- the gas-phase reaction Hf(CH3O)3Cp + HOSiH2OSiH2OH → Hf(OSiH2OSiH2OH)(CH3O)2Cp + CH3OH, second reactant: a molecular model of a pair of neighbouring silanols; surface modeled: silica: transition-state theory with Eckart tunneling on ωB97M-V//ωB97X-D3(BJ) (remark: not checked against measurements; a proton relay through the neighboring OH wasn't searched, and can be far lower; overstated, as the saddle lies below the reactants) log10(k_∞/k_coll) at 100 °C -0.9, log10(k_∞/k_coll) at 200 °C -2.5
- gas-phase abstraction Rh(MeCp)(chd) + O → Rh(cyclo[C(CH2)CHCHCHCH])(chd) + OH, chd: 1,3-cyclohexadiene: transition-state theory with Eckart tunneling on ωB97M-V//ωB97X-D3(BJ) (remark: not checked against measurements; in ωB97M-V at 300 °C it's limited by collisions, so only an upper bound; a far lower saddle may exist; overstated, as the saddle lies below the reactants; the pair may be trapped as a complex) log10(k_∞/k_coll) at 100 °C 0.0, log10(k_∞/k_coll) at 200 °C 0.0, log10(k_∞/k_coll) at 300 °C 0.0, log10(k_∞/k_coll) at 400 °C 0.0
- gas-phase silylation Sc(Me-amd)Cp2 + Si2H6 → Sc(SiH3)Cp2 + SiH3N(C(CH3)(NCH3))(CH3), Me-amd: N,N'-dimethylacetamidinate: transition-state theory with Eckart tunneling on ωB97M-V//ωB97X-D3(BJ) (remark: not checked against measurements; part of the path wasn't followed, so the barrier may be higher) log10(k_∞/k_coll) at 100 °C -20.8, log10(k_∞/k_coll) at 200 °C -18.0, log10(k_∞/k_coll) at 300 °C -16.2, log10(k_∞/k_coll) at 400 °C -15.0
- gas-phase abstraction SiH(N(CH3)2)3 + CH3 → SiH(N(CH2)(CH3))(N(CH3)2)2 + CH4: transition-state theory with Eckart tunneling on ωB97M-V//ωB97X-D3(BJ) log10(k_∞/k_coll) at 100 °C -8.3, log10(k_∞/k_coll) at 200 °C -7.6, log10(k_∞/k_coll) at 300 °C -7.0, log10(k_∞/k_coll) at 400 °C -6.5
- gas-phase oxidative addition Pt(CH3)2(cod) + HF → PtH(CH3)2(cod)F, cod: 1,5-cyclooctadiene: transition-state theory with Eckart tunneling on ωB97M-V//ωB97X-D3(BJ) (remark: this method missed its lab check on rates; a far lower saddle may exist; may be far slower at low pressure) log10(k_∞/k_coll) at 100 °C -27.6, log10(k_∞/k_coll) at 200 °C -22.6, log10(k_∞/k_coll) at 300 °C -19.2, log10(k_∞/k_coll) at 400 °C -16.8
- ligand exchange between Ga(C2H5)3 and SiH3N(CH3)2 to give Ga(N(CH3)2)(C2H5)2 and SiH3CH2CH3 in the gas phase: transition-state theory with Eckart tunneling on ωB97M-V//ωB97X-D3(BJ) (remark: not checked against measurements) log10(k_∞/k_coll) at 100 °C -15.2, log10(k_∞/k_coll) at 200 °C -13.6, log10(k_∞/k_coll) at 300 °C -12.5, log10(k_∞/k_coll) at 400 °C -11.6
- bimolecular gas-phase exchange SnH3(CH3) + SiH4 → SnH4 + SiH3CH3: transition-state theory with Eckart tunneling on ωB97M-V//ωB97X-D3(BJ) (remark: not checked against measurements) log10(k_∞/k_coll) at 100 °C -42.1, log10(k_∞/k_coll) at 200 °C -34.0, log10(k_∞/k_coll) at 300 °C -28.7, log10(k_∞/k_coll) at 400 °C -25.0
- gas-phase abstraction from InCl3 by GeH3 to form InCl2 and GeH3Cl: transition-state theory with Eckart tunneling on ωB97M-V//ωB97X-D3(BJ) (remark: overstated, as the saddle lies below the reactants) log10(k_∞/k_coll) at 100 °C -3.5, log10(k_∞/k_coll) at 200 °C -3.6, log10(k_∞/k_coll) at 300 °C -3.6, log10(k_∞/k_coll) at 400 °C -3.6
- the gas-phase ligand exchange SiH2I2 + SiCl(CH3)3 → SiHClI2 + SiH(CH3)3: transition-state theory with Eckart tunneling on ωB97M-V//ωB97X-D3(BJ) (remark: not checked against measurements) log10(k_∞/k_coll) at 100 °C -30.1, log10(k_∞/k_coll) at 200 °C -25.0, log10(k_∞/k_coll) at 300 °C -21.6, log10(k_∞/k_coll) at 400 °C -19.3
- gas-phase reaction of Pt(CH2CHCH2)2 with N2H4 giving the oxidative-addition product Pt(CH2CHCH2)2(NH2)2: transition-state theory with Eckart tunneling on ωB97M-V//ωB97X-D3(BJ) (remark: this method missed its lab check on rates; spin-contaminated; may be far slower at low pressure) log10(k_∞/k_coll) at 100 °C -36.1, log10(k_∞/k_coll) at 200 °C -29.4, log10(k_∞/k_coll) at 300 °C -25.1, log10(k_∞/k_coll) at 400 °C -21.9
- gas-phase protolysis SiH3N(CH3)2 + (CH3)2NNH2 → SiH2(N(CH3)2)(NHN(CH3)2) + H2: transition-state theory with Eckart tunneling on ωB97M-V//ωB97X-D3(BJ) (remark: this method missed its lab check on rates) log10(k_∞/k_coll) at 100 °C -26.0, log10(k_∞/k_coll) at 200 °C -22.1, log10(k_∞/k_coll) at 300 °C -19.5, log10(k_∞/k_coll) at 400 °C -17.7
- gas-phase reaction between Sn(CH3)4 and atomic O yielding Sn(CH2)(CH3)3 and OH by abstraction: transition-state theory with Eckart tunneling on ωB97M-V//ωB97X-D3(BJ) log10(k_∞/k_coll) at 100 °C -4.1, log10(k_∞/k_coll) at 200 °C -3.8, log10(k_∞/k_coll) at 300 °C -3.5, log10(k_∞/k_coll) at 400 °C -3.3
- gas-phase reaction between In(CH3)3 and atomic O yielding In(CH2)(CH3)2 and OH by abstraction: transition-state theory with Eckart tunneling on ωB97M-V//ωB97X-D3(BJ) (remark: in ωB97M-V at 300 °C it's limited by collisions, so only an upper bound; overstated, as the saddle lies below the reactants; the pair may be trapped as a complex) log10(k_∞/k_coll) at 100 °C 0.0, log10(k_∞/k_coll) at 200 °C 0.0, log10(k_∞/k_coll) at 300 °C 0.0, log10(k_∞/k_coll) at 400 °C 0.0
- gas-phase abstraction Sc(acac)3 + H → Sc(CH3C(O)CHC(CH2)O)(acac)2 + H2, acac: acetylacetonate: transition-state theory with Eckart tunneling on ωB97M-V//ωB97X-D3(BJ) (remark: not checked against measurements) log10(k_∞/k_coll) at 100 °C -5.5, log10(k_∞/k_coll) at 200 °C -4.8, log10(k_∞/k_coll) at 300 °C -4.3, log10(k_∞/k_coll) at 400 °C -3.9
- gas-phase conversion of TiF4 to Ti(PH2)F3 via protonolysis by PH3 with release of HF: transition-state theory with Eckart tunneling on ωB97M-V//ωB97X-D3(BJ) (remark: this method missed its lab check on rates) log10(k_∞/k_coll) at 100 °C -27.0, log10(k_∞/k_coll) at 200 °C -22.1, log10(k_∞/k_coll) at 300 °C -18.9, log10(k_∞/k_coll) at 400 °C -16.5